When orthorhombic intermetallic Ca3Zn4Ga7 in Immm, No. 71 is calculated with a learned potential, Reuss's bound at 300 K, on a structure that the potential relaxed and DFT didn't, the Reuss bulk modulus at 300 K from a machine-learning interatomic potential is 50.8 GPa.
In the lab, Ti2AlC (P63/mmc) shows a bulk modulus of 144 GPa (MAX phase). When Ti2AlC MAX phase in P63/mmc is calculated with a learned potential, Reuss's bound at 300 K, on a structure that the potential relaxed and DFT didn't, the Reuss bulk modulus at 300 K from a machine-learning interatomic potential is 139.7 GPa.
We ran a learned potential, Reuss's bound at 300 K, on a structure that the potential relaxed and DFT didn't on Ba2Pd3Ge5 in Ibam and found that its Reuss bulk modulus at 300 K from a machine-learning interatomic potential is 76.6 GPa.
When orthorhombic intermetallic Cu2ZnAl in Pnma, No. 62 is calculated with a learned potential, Reuss's bound at 300 K, on a structure that the potential relaxed and DFT didn't, the Reuss bulk modulus at 300 K from a machine-learning interatomic potential is 110.1 GPa.
When tetragonal BrPrTe in P4/nmm, No. 129 is calculated with PET-OMat, Reuss's bound at 300 K (on a structure that the potential relaxed and DFT didn't), the Reuss bulk modulus at 300 K from a machine-learning interatomic potential is 49 GPa.
When Rh2Te3 in R-3c is calculated with PET-OMAD, Reuss's bound at 300 K (on a structure that the potential relaxed and DFT didn't), the Reuss bulk modulus at 300 K from a machine-learning interatomic potential is 97 GPa.
We ran a learned potential, Reuss's bound at 300 K, on a structure that the potential relaxed and DFT didn't on Na2Sr2PbO5 in P-1 and found that its Reuss bulk modulus at 300 K from a machine-learning interatomic potential is 69.8 GPa.
We ran a learned potential, Reuss's bound at 300 K, on a structure that the potential relaxed and DFT didn't on orthorhombic intermetallic Yb2Tl in Pnma, No. 62 and found that its Reuss bulk modulus at 300 K from a machine-learning interatomic potential is 23.3 GPa.
We ran a learned potential, Reuss's bound at 300 K, on a structure that the potential relaxed and DFT didn't on tetragonal intermetallic NaHoIn6 in P4/mmm, No. 123 and found that its Reuss bulk modulus at 300 K from a machine-learning interatomic potential is 41.7 GPa.
We ran PET-OMAD, Reuss's bound at 300 K (on a structure that the potential relaxed and DFT didn't) on TcRuAl2 in Fm-3m and found that its Reuss bulk modulus at 300 K from a machine-learning interatomic potential is 195 GPa.
We ran a learned potential, Reuss's bound at 300 K, on a structure that the potential relaxed and DFT didn't on hexagonal scandium rhenium carbide (ScReC2) in P63/mmc, No. 194 and found that its Reuss bulk modulus at 300 K from a machine-learning interatomic potential is 286.2 GPa.
We ran PET-OMAD, Reuss's bound at 300 K (on a structure that the potential relaxed and DFT didn't) on CaMg2Sb2 in P-3m1 and found that its Reuss bulk modulus at 300 K from a machine-learning interatomic potential is 37 GPa.